* Ga2Te5 [I4/m], +2.4% uniaxial strain along [001], other dimensions held: DFT-PBEsol (remark: doubtful) low-frequency dielectric constant 25
* BaZnOTe [P63mc]: DFT-PBEsol low-frequency dielectric constant 12
* ScAsSe₃ [P2₁/m]: DFT-PBEsol (remark: doubtful) low-frequency dielectric constant 54
* Mg₂Cd₃S₅ [R-3m], (10-10) biaxial strain, ε = +2%: DFT-r2SCAN low-frequency dielectric constant 27
* SiO2 [Ibam], -2.4% biaxial strain in the (010) plane: DFT-PBEsol low-frequency dielectric constant 5 [observed: unstrained SiO2 (amorphous, silica glass): static permittivity 3.8 (298 K)]
* HfSn₂O₆ [P-31m]: DFT-PBEsol low-frequency dielectric constant 17
* BaSeCl [Immm]: DFT-PBEsol low-frequency dielectric constant 8
* brookite (TiO₂), +1.6% [001] uniaxial strain: DFT-r2SCAN low-frequency dielectric constant 63 [observed: unstrained TiO2 (brookite, Pbca): static permittivity 80 (natural mineral sample)]